Calculated properties

orthorhombic In1 N4 Sc1 Y2 in Pmm2, No. 25, -1.2% uniaxial strain along [001] by HSE => calculated electronic band gap 1.8 eV
SnSiGe2 in P-4m2, -0.75% biaxial strain in the (001) plane by DFT-LDA => calculated electronic band gap 0.0 eV